r2SCAN ΔSCF on r2SCAN+rVV10 geometries predicts that an N atom (in C6H19HfInN3O2; bonded to 2 C and Hf; one of 2 alike) of the adsorbed product of the step In-O-H* + Hf(NMe2)4 → In-O-Hf(NMe2)3* + HNMe2 (earlier: InMe3 binds at O-H and loses Me as CH4, then H2O replaces the grafted group's Me with OH, releasing CH4 (twice)) on α-cristobalite SiO<sub>2</sub>(101) surface with 4.9 single silanol groups per nm² (coverage 0.61 per nm²) (remark: not checked against measurements; the product may have lower forms) has a core-level N 1s binding-energy shift (relative to N bonded to 2 C and Hf in gaseous Hf(NMe2)4) of 0.74 eV, an initial-state part of the N 1s shift (relative to N bonded to 2 C and Hf in gaseous Hf(NMe2)4) of 1.34 eV and a final-state (screening) part of the N 1s shift (relative to N bonded to 2 C and Hf in gaseous Hf(NMe2)4) of -0.60 eV.